Simulation summary

At the DFT-HSE06 level, TlKO [No. 12] (+0.8% axial strain in the [100] direction) shows a longest O bond length in the first coordination shell of 2.757 Å.

At the DFT-HSE06 level, MgGeO3 [Pbca] shows a longest O bond length in the first coordination shell of 1.803 Å.

At the DFT-HSE06 level, SrHfO3 [Cmcm] (+2% uniaxial strain along [100]) shows a longest O bond length in the first coordination shell of 2.077 Å and a ⟨ε<sub>⊥</sub>⟩ of -0.391 %.

According to DFT-HSE06, Ca<sub>3</sub>BaO<sub>4</sub> [No. 65] (at a pressure of 3 GPa) has a longest O bond length in the first coordination shell of 2.590 Å and a relative volume change of -2.823 %.

At the DFT-HSE06 level, Zn<sub>3</sub>MgCdO<sub>5</sub> [No. 1] (+2.4% axial strain in the [010] direction) shows a longest O bond length in the first coordination shell of 2.201 Å and a ⟨ε<sub>⊥</sub>⟩ of -0.853 %.

According to r2SCAN+D3(BJ), C<sub>6</sub>H<sub>11</sub>NO<sub>2</sub> [No. 2] (+1.5% axial strain in the [010] direction) has a longest O bond length in the first coordination shell of 1.267 Å.

According to rVV10, CH4N2O [P21212] (at 0.5 GPa) has a longest O bond length in the first coordination shell of 1.272 Å and a relative volume change of -4.737 %.

According to DFT-PBEsol, Ge<sub>2</sub>N<sub>2</sub>O [No. 44] (+2% isotropic strain within the (100) plane) has a longest O bond length in the first coordination shell of 1.773 Å and a lattice strain perpendicular to the (100) planes of -0.275 %.

At the DFT-HSE06 level, baddeleyite titanium dioxide (+1% axial strain in the [010] direction) shows a longest O bond length in the first coordination shell of 2.236 Å and a ⟨ε<sub>⊥</sub>⟩ of -0.270 %.

According to HSE06+D3, C<sub>11</sub>H<sub>13</sub>ClN<sub>2</sub>O [No. 2] (+1.5% axial strain in the [100] direction) has a longest O bond length in the first coordination shell of 1.004 Å.

According to DFT-HSE06, thoreaulite (SnTa<sub>2</sub>O<sub>6</sub>) (-3% isotropic strain within the (010) plane) has a longest O bond length in the first coordination shell of 2.125 Å and a lattice strain perpendicular to the (010) planes of 2.517 %.

At the DFT-HSE06 level, B-tantalum pentoxide (+0.5% isotropic strain within the (001) plane) shows a longest O bond length in the first coordination shell of 2.139 Å and a lattice strain perpendicular to the (001) planes of -0.390 %.

According to DFT-r2SCAN, post-perovskite ferric oxide [No. 63] (-1.2% isotropic strain within the (010) plane) has a longest O bond length in the first coordination shell of 2.014 Å and a lattice strain perpendicular to the (010) planes of 0.666 %.

At the r2SCAN+D3(BJ) level, AgTe2O5 [C2/c] (-0.8% biaxial strain in the (001) plane) shows a longest O bond length in the first coordination shell of 2.147 Å and a lattice strain perpendicular to the (001) planes of 0.829 %.

According to DFT-r2SCAN, Pt<sub>3</sub>TcO<sub>6</sub> [No. 65] (+3% isotropic strain within the (010) plane) has a longest O bond length in the first coordination shell of 2.579 Å and a lattice strain perpendicular to the (010) planes of -2.438 %.

According to r2SCAN+D3(BJ), RuOCl<sub>2</sub> [No. 71] (at a pressure of 2 GPa) has a longest O bond length in the first coordination shell of 1.817 Å and a relative volume change of -5.466 %.

At the r2SCAN+D3(BJ) level, C4H6N4O3S2 [P-1] (at 2 GPa) shows a longest O bond length in the first coordination shell of 1.436 Å and a relative volume change of -9.254 %.

According to DFT-r2SCAN, In<sub>4</sub>SrBaO<sub>8</sub> [No. 6] (at a pressure of 8 GPa) has a longest O bond length in the first coordination shell of 2.264 Å and a relative volume change of -5.989 %.

According to DFT-r2SCAN, Ge<sub>2</sub>SnSiO<sub>8</sub> [No. 47] (-2% axial strain in the [001] direction) has a longest O bond length in the first coordination shell of 1.970 Å and a ⟨ε<sub>⊥</sub>⟩ of 0.211 %.

According to rVV10, C<sub>4</sub>H<sub>5</sub>NO<sub>4</sub>Se [No. 2] (+1.6% axial strain in the [010] direction) has a longest O bond length in the first coordination shell of 1.635 Å.

At the DFT-PBEsol level, NbSr<sub>4</sub>Sb<sub>3</sub>O<sub>14</sub> [No. 8] (+1% isotropic strain within the (001) plane) shows a longest O bond length in the first coordination shell of 2.117 Å and a lattice strain perpendicular to the (001) planes of -0.639 %.

At the DFT-r2SCAN level, Ba3SrNi4O8 [Imm2] (+0.5% uniaxial strain along [001]) shows a longest O bond length in the first coordination shell of 1.889 Å and a ⟨ε<sub>⊥</sub>⟩ of -0.167 %.

At the DFT-r2SCAN level, CuK<sub>2</sub>C<sub>2</sub>O<sub>6</sub> [No. 43] (at a pressure of 9 GPa) shows a longest O bond length in the first coordination shell of 1.305 Å and a relative volume change of -16.95 %.

At the DFT-r2SCAN level, AlInCu<sub>2</sub>O<sub>4</sub> [No. 10] (+1% isotropic strain within the (100) plane) shows a longest O bond length in the first coordination shell of 2.180 Å and a lattice strain perpendicular to the (100) planes of -1.027 %.

At the DFT-HSE06 level, HfGeN<sub>2</sub>O [No. 9] (-1% isotropic strain within the (001) plane) shows a longest O bond length in the first coordination shell of 1.915 Å and a lattice strain perpendicular to the (001) planes of 0.918 %.

At the r2SCAN+D3(BJ) level, C5FeO5 [C2/c] shows a longest O bond length in the first coordination shell of 1.145 Å.

According to DFT-HSE06, TaNa<sub>2</sub>CsSe<sub>3</sub>O [No. 8] (at a pressure of 3 GPa) has a longest O bond length in the first coordination shell of 1.780 Å and a relative volume change of -13.38 %.

At the DFT-PBEsol level, LaSO [No. 64] shows a longest O bond length in the first coordination shell of 2.401 Å.

According to DFT-HSE06, CoCaS<sub>2</sub>O<sub>8</sub> [No. 12] (-0.5% axial strain in the [100] direction) has a longest O bond length in the first coordination shell of 1.481 Å and a ⟨ε<sub>⊥</sub>⟩ of 0.090 %.

At the DFT-r2SCAN level, Bi<sub>2</sub>TeO<sub>6</sub> [No. 64] (-3% isotropic strain within the (100) plane) shows a longest O bond length in the first coordination shell of 2.308 Å and a lattice strain perpendicular to the (100) planes of 2.092 %.

At the DFT-HSE06 level, NbTaLa<sub>2</sub>O<sub>8</sub> [No. 5] (+0.8% isotropic strain within the (100) plane) shows a longest O bond length in the first coordination shell of 1.925 Å.

At the DFT-HSE06 level, BiScO<sub>4</sub> [No. 65] (+0.5% isotropic strain within the (010) plane) shows a longest O bond length in the first coordination shell of 2.138 Å and a lattice strain perpendicular to the (010) planes of -0.208 %.